Simulation summary

Task: estimate the PBEsol on HSE06 geometries result for a vacancy of C next to interstitial H in 3C-SiC (F-43m) (3C polytype, charge 0, spin 1/2, about C2v symmetry, nucleus: C with 4 Si at 1.88 to 1.89 Å, 4.7 Å from the atom with the most spin, mean of 2 alike) (remark: another electronic state than HSE06's).
Answer: isotropic ¹³C hyperfine coupling a -0.22 MHz, axial ¹³C hyperfine coupling b (A∥ = a + 2b) 0.00 MHz and net spin on the atom (in its Voronoi cell) 0.002 electrons